Calculated properties

formula; space group; system; method; net magnetic moment of the vacancy supercell relative to the pristine supercell [Bohr magnetons]
Cs₂K₃Li₃BaMgNi₂As₄S₄; P1̄, triclinic; neutral sulfur vacancy (V_S); DFT (r2SCAN); 0.00
In₂Ti₂Ta₂N₃; R3̄m, rhombohedral; neutral indium vacancy (V_In); DFT (r2SCAN); 0.00
SrSn₂Bi; P4/mmm, tetragonal; neutral bismuth vacancy (V_Bi); r2SCAN+rVV10; 0.00
RaTaO3; Pm-3m; neutral O vacancy; DFT (r2SCAN); 0.00
CuCoS₂; I4̄2d, tetragonal; neutral copper vacancy (V_Cu); DFT (r2SCAN); 0.90
Na4CuAgBi2; C2/m; neutral Ag vacancy; r2SCAN+rVV10; 0.96
orthorhombic InVO₄; -; neutral oxygen vacancy (Vac_O); r2SCAN+U; 0.00
Ba₂ZnSe₃; Pnma, orthorhombic; neutral zinc vacancy (V_Zn); r2SCAN+rVV10; 0.00
Pd₇Se₂; P2₁/c, monoclinic; neutral selenium vacancy (V_Se); DFT (r2SCAN); 0.00
SrLaAlTiO₆; R3, rhombohedral; neutral oxygen vacancy (V_O); r2SCAN+U; 2
Be3TaN3; P-6m2; neutral N vacancy; DFT (r2SCAN); 1
Fe₃NiAl₄; P4/mmm, tetragonal; neutral iron vacancy (V_Fe); DFT (r2SCAN); 2.31